First-principles data

A (100) slab of Au4 Lu1 Zr1 (C2/m, monoclinic) (13.3 Å film) was studied in GGA-PBE, where its density of states at the Fermi level equals 0.580 states/eV per atom. RuCuAl2 (P4/mmm) was studied in PBEsol+SOC, where its density of states at the Fermi level equals 0.315 states/eV per atom and its mean Fermi velocity equals 6.418 10⁵ m/s. Within GGA-PBE, a (111) slab of bcc indium (5.5 Å film) (remark: doubtful) is found to have a density of states at the Fermi level of 0.546 states/eV per atom. Co1 Fe2 Mn1 (P4/mmm, tetragonal) was studied in GGA-PBE, where its density of states at the Fermi level equals 1.010 states/eV per atom, its mean Fermi velocity equals 2.146 10⁵ m/s, its spin polarisation near the Fermi level equals 8.92 % and its largest spin moment on one atom equals 2.307 μB. A (111) slab of rhodium (6.5 Å film) was studied in GGA-PBE, where its density of states at the Fermi level equals 1.630 states/eV per atom. The (110) surface of YInN2 (P4/mmm) (4.8 Å film) was studied in GGA-PBEsol (remark: doubtful: the k-mesh, or the interpolation on it, may be too coarse), where its density of states at the Fermi level equals 0.084 states/eV per atom. A (110) slab of rocksalt niobium carbide (Fm-3m, cubic) (14.3 Å film) was studied in DFT-LDA, where its density of states at the Fermi level equals 0.437 states/eV per atom. A (100) slab of Ge2 Ni1 Ru1 (P21, monoclinic) (9.5 Å film) was studied in r2SCAN+rVV10, where its density of states at the Fermi level equals 0.500 states/eV per atom. Within GGA-PBEsol, a (001) slab of cobalt monoboride (Pnma, orthorhombic) (7.8 Å film) is found to have a density of states at the Fermi level of 0.651 states/eV per atom. A (001) slab of Ba1 Ge2 Sn1 (Cmcm, orthorhombic) (10.4 Å film) was studied in DFT-LDA, where its density of states at the Fermi level equals 0.189 states/eV per atom. CsK4 (C2/m) was studied in DFT-LDA, where its density of states at the Fermi level equals 0.868 states/eV per atom. Within r²SCAN, the (010) surface of CaZrSi2 (Amm2) (10.2 Å film) is found to have a density of states at the Fermi level of 0.667 states/eV per atom.